Simulation summary

GaAl3PN3 (Pm) by HSE06 (remark: doubtful: it includes the strain energy of another functional's geometry) → E$_f$ -0.94 eV per atom
rhombohedral TlLiRbSb (R3m, #160) by r2SCAN → unit-cell parameter a 4.771 Å, lattice constant c 20.83 Å, volumetric mass density 5.077 g/cm3, average distance from each atom to its closest neighbor 3.120 Å
BeCdGeS4 (I-4) by MACE-MPA-0+D3(BJ) (machine-learned potential) → bulk modulus K 52 GPa
monoclinic ordered MoS$_{1.5}$Te$_{0.5}$ (Pm, #6) by r2SCAN+rVV10 → hole effective mass (harmonic mean over directions) 0.954 m_e